First-principles data

1. reaction Al(N(CH3)2)2(iPr-amd)* → Al(N(CH3)2)2* + iPr-amd* on Al/Co-terminated CoAl(110), iPr-amd: N,N'-diisopropylacetamidinate: harmonic transition-state theory on optB88-vdW//rev-vdW-DF2 (remark: the same calculation in rev-vdW-DF2 missed its lab check on barriers) lg(k_fwd/s⁻¹) at 200 °C 10.2, lg(k_fwd/s⁻¹) at 300 °C 10.5, lg(k_fwd/s⁻¹) at 400 °C 10.7, base-10 logarithm of the per-site reverse rate constant in s⁻¹ at 300 °C and unit coverages 7.6, log10 of the probability of reaction per surface impingement from the gas at 300 °C 0.0
2. the reaction SiClN(C(CH3)(NCH3))(CH3)* → SiN(C(CH3)(NCH3))(CH3)* + Cl* on Ni-terminated δ-Ni2Si(100) (axes b < a < c): harmonic transition-state theory on rev-vdW-DF2 (remark: this method missed its lab check on barriers; the surface itself rearranges) lg(k_fwd/s⁻¹) at 200 °C 9.8, lg(k_fwd/s⁻¹) at 300 °C 10.3, lg(k_fwd/s⁻¹) at 400 °C 10.6, base-10 logarithm of the per-site reverse rate constant in s⁻¹ at 300 °C and unit coverages 9.6
3. reaction Si(CH3)(OCH(CH2N(CH3)2)(CH3))* → dmap* + SiCH3* on Ni(111), dmap: 1-dimethylamino-2-propoxide: harmonic transition-state theory on optB88-vdW//rev-vdW-DF2 (remark: the same calculation in rev-vdW-DF2 missed its lab check on barriers) lg(k_fwd/s⁻¹) at 200 °C 3.4, lg(k_fwd/s⁻¹) at 300 °C 5.1, lg(k_fwd/s⁻¹) at 400 °C 6.3, base-10 logarithm of the per-site reverse rate constant in s⁻¹ at 300 °C and unit coverages 5.9
4. loss of one I atom from adsorbed SiI3CH2CHCH2 to the surface, forming SiI2CH2CHCH2* and I*, on Si-terminated CoSi2(111): harmonic transition-state theory on r²SCAN+rVV10//rev-vdW-DF2 (remark: the same calculation in rev-vdW-DF2 missed its lab check on barriers) lg(k_fwd/s⁻¹) at 200 °C 7.2, lg(k_fwd/s⁻¹) at 300 °C 8.2, lg(k_fwd/s⁻¹) at 400 °C 8.8, base-10 logarithm of the per-site reverse rate constant in s⁻¹ at 300 °C and unit coverages -7.4, log10 of the probability of reaction per surface impingement from the gas at 300 °C -1.2
5. CH3CHCH2* dissociation to CH3CHCH* + H* at the (111) surface of copper: harmonic transition-state theory on RPBE//rev-vdW-DF2 (remark: the reactant is unbound in this method, so this means little) lg(k_fwd/s⁻¹) at 200 °C -0.2, lg(k_fwd/s⁻¹) at 300 °C 2.1, lg(k_fwd/s⁻¹) at 400 °C 3.7
6. reaction HCl* → Cl* + H* on Si-terminated C54-TiSi2(111) precovered with 7.3 Cl per nm², cell cross-section 1.36 nm^2: harmonic transition-state theory on rev-vdW-DF2 (remark: this method missed its lab check on clean surfaces' barriers; the surface itself rearranges; the layer rearranges into a lower form than its reference; the layer has a lower arrangement that the search missed; counts from the reactant's rearranged layer; the top may be too high, as its layer is in a higher form than the reactant's; may include a further rebuilding of the surface) lg(k_fwd/s⁻¹) at 200 °C 9.4, lg(k_fwd/s⁻¹) at 300 °C 9.7, lg(k_fwd/s⁻¹) at 400 °C 10.0
7. SiH2F* dissociation to SiH2* + F* at the (111) surface of molybdenum: harmonic transition-state theory on optB88-vdW//rev-vdW-DF2 (remark: the same calculation in rev-vdW-DF2 missed its lab check on barriers) lg(k_fwd/s⁻¹) at 200 °C 9.1, lg(k_fwd/s⁻¹) at 300 °C 9.8, lg(k_fwd/s⁻¹) at 400 °C 10.3, base-10 logarithm of the per-site reverse rate constant in s⁻¹ at 300 °C and unit coverages 7.4
8. splitting of surface-bound MoO2(NH2) into surface-bound MoO(NH2) and one oxygen adatom on the (001) face of beta-Mo2N terminated by molybdenum and nitrogen: harmonic transition-state theory on r²SCAN+rVV10//rev-vdW-DF2 (remark: the same calculation in rev-vdW-DF2 missed its lab check on barriers) lg(k_fwd/s⁻¹) at 200 °C 3.1, lg(k_fwd/s⁻¹) at 300 °C 4.8, lg(k_fwd/s⁻¹) at 400 °C 6.1, base-10 logarithm of the per-site reverse rate constant in s⁻¹ at 300 °C and unit coverages 7.3